Within r²SCAN+rVV10, a surface Ga atom (bonded to 3 O, and to C of the adsorbate; 1.8 Å below the adsorbate-free surface's top heavy atom) beside intact adsorbed C2H4 on bare amorphous InGaZnO4 (coverage 0.86 per nm²) (remark: one small patch, and a learned potential made the glass; a bond of the surface opens) is found to have a smallest bond length d(Ga–O) of 1.86 Å, a maximum Ga–O bond length of 1.92 Å and a r(Ga_surf–C_ads) of 1.95 Å.